Simulation summary

ZrCuSiAs [P4/nmm] by PBEsol => density of states N(E) averaged over approximately E<sub>F</sub> ± 0.2 eV 0.186 states/eV per atom
BaGd [Pm-3m], +1% biaxial strain in the (001) plane by LDA (remark: doubtful) => density of states N(E) averaged over approximately E<sub>F</sub> ± 0.2 eV 3.454 states/eV per atom, spin polarisation of the electronic states near the Fermi level -48.24 %
ordered W<sub>0.5</sub>Mo<sub>0.5</sub>Ge<sub>0.5</sub>Si<sub>1.5</sub> [Amm2], -2.25% uniaxial strain along [001], other dimensions held by PBE (remark: doubtful) => density of states N(E) averaged over approximately E<sub>F</sub> ± 0.2 eV 0.093 states/eV per atom
titanium mononitride by WC => density of states N(E) averaged over approximately E<sub>F</sub> ± 0.2 eV 0.411 states/eV per atom, Fermi velocity averaged over the Fermi surface 7.197 10⁵ m/s
RuFe [Cm], -0.5% biaxial strain in the (001) plane by PBE+rVV10L (remark: doubtful) => density of states N(E) averaged over approximately E<sub>F</sub> ± 0.2 eV 1.439 states/eV per atom
Ta<sub>3</sub>Al<sub>5</sub> [P4/mmm] by PW91 (remark: doubtful) => density of states N(E) averaged over approximately E<sub>F</sub> ± 0.2 eV 0.417 states/eV per atom
Cr3Si-type Nb<sub>3</sub>Pt, +2% biaxial strain in the (001) plane by LAK => density of states N(E) averaged over approximately E<sub>F</sub> ± 0.2 eV 1.179 states/eV per atom
NbOs2Al [Fm-3m] by PBEsol => density of states N(E) averaged over approximately E<sub>F</sub> ± 0.2 eV 0.101 states/eV per atom
CuPt-ordered InAs<sub>0.5</sub>Sb<sub>0.5</sub> by r2SCAN (remark: doubtful) => density of states N(E) averaged over approximately E<sub>F</sub> ± 0.2 eV 0.016 states/eV per atom
ordered Si<sub>0.5</sub>Ge<sub>0.5</sub> [P3m1], on the lattice of SiSn by PBEsol (remark: doubtful) => density of states N(E) averaged over approximately E<sub>F</sub> ± 0.2 eV 0.056 states/eV per atom
CdCuO<sub>2</sub> [P3m1], +2.4% uniaxial strain along [0001] by LDA => density of states N(E) averaged over approximately E<sub>F</sub> ± 0.2 eV 0.726 states/eV per atom, largest on-site spin moment 0.001 Bohr magnetons
NbMo3As4 [Pm], +0.5% biaxial strain in the (001) plane by PW91 => density of states N(E) averaged over approximately E<sub>F</sub> ± 0.2 eV 0.566 states/eV per atom